Calculated properties

Compound & Symmetry & Case & Functional & Remark & Result \\
\hline
Fr3KBr4 & No. 65 & under uniaxial strain of +1.5% in the [010] direction & PET-MAD-S 1.6 (machine-learned potential) & doubtful: it relaxed to a cell whose proportions differ from the given one's by over 8% & E_strain 0.587 meV atom⁻¹; σ (uniaxial, tension positive) 0.259 GPa \\
MoCo4Pt & No. 216 & (001) in-plane biaxial strain of +1% & DFT-LDA & - & E_strain 3.621 meV atom⁻¹; ⟨σ∥⟩ (tension positive) 4.883 GPa \\
Mg6Te5Se & No. 12 & shear strain of +1.2% between the [001] and [010] directions & GGA-PBEsol & - & E_strain 0.379 meV atom⁻¹; shear stress τ 0.408 GPa \\
Fe2Pt5Ni3 & No. 12 & under uniaxial strain of -1% in the [010] direction & EAM (force field) & - & E_strain 0.287 meV atom⁻¹; σ (uniaxial, tension positive) -0.716 GPa \\
Cu2Ni3Sn2 & No. 12 & (001) in-plane biaxial strain of +1.5% & PET-OMat-S (machine-learned potential) & - & E_strain 3.497 meV atom⁻¹; ⟨σ∥⟩ (tension positive) 2.295 GPa \\
LaPdZn & No. 62 & ε = +2% along [001], all other strain components zero & SevenNet-l3i5 (machine-learned potential) & - & E_strain 2.540 meV atom⁻¹; σ (uniaxial, tension positive) 1.851 GPa \\
LuMn2Sn2 & No. 139 & ε_biax = -4.5% in the (100) plane, all other strains zero & MACE-MPA-0 (machine-learned potential) & not the ground state; doubtful & E_strain 47.25 meV atom⁻¹; ⟨σ∥⟩ (tension positive) -9.514 GPa \\
LaPt4CuGa2 & No. 12 & ε_biax = +1.5% in the (001) plane, all other strains zero & SevenNet-l3i5 (machine-learned potential) & - & E_strain 7.452 meV atom⁻¹; ⟨σ∥⟩ (tension positive) 4.286 GPa \\
PtSn4 & No. 68 & shear strain of +0.75% between the [010] and [001] directions & PET-OMat-S (machine-learned potential) & - & E_strain 0.097 meV atom⁻¹; shear stress τ 0.159 GPa \\
In3GaBSb5 & No. 160 & under uniaxial strain of -3% in the [0001] direction & PET-MAD-S 1.6 (machine-learned potential) & - & E_strain 7.257 meV atom⁻¹; σ (uniaxial, tension positive) -2.552 GPa \\
SrRhIrGe2 & I-4m2 & +1% biaxial strain in the (110) plane & PET-MAD-S 1.6 (machine-learned potential) & - & E_strain 2.164 meV atom⁻¹; ⟨σ∥⟩ (tension positive) 1.802 GPa \\
Ge3Bi2Te6 & R-3m & +1.8% shear strain between [1-100] and [0001] & r²SCAN+rVV10 & - & E_strain 0.655 meV atom⁻¹; shear stress τ 0.355 GPa \\